Simulation summary

Rb$_{4}$Hf$_{2}$(O$_{2}$)F$_{10}$ (C2/m, No. 12) | BSE on r2SCAN | linear dichroism of the O K edge 17.95 Mb | depth of the O K edge's first peak under the conduction band by the Bethe-Salpeter equation 6.5 eV
Rh3AlBi2 (P-62m) | DFT (r2SCAN) | magnetic moment 0.00 μB/atom
Sc$_{2}$SeS$_{2}$ (Immm, No. 71), temperature: 300, grain: 20 | Boltzmann equation in r2SCAN+rVV10 | mean lattice thermal conductivity at 300 K by the Boltzmann equation in r2SCAN 10.35 W/(m K) | lattice thermal conductivity in its worst direction at 300 K by the Boltzmann equation in r2SCAN 7.64 W/(m K) | ratio of the best direction's lattice thermal conductivity to the worst's at 300 K by the Boltzmann equation in r2SCAN 1.69 | mean width of the phonons, as a share of their frequency, at 300 K by the Boltzmann equation in r2SCAN 1.38 % | share of the lattice thermal conductivity that is tunnelling between modes at 300 K by the Boltzmann equation in r2SCAN 1.46 % | mean lattice thermal conductivity in r2SCAN with dispersion forces at 300 K in grains of 20 nm 4 W/(m K)
Li$_{4}$BaSe$_{3}$ (R$\bar{3}$m, No. 166) | r2SCAN+rVV10 | magnetic moment 0.00 μB/atom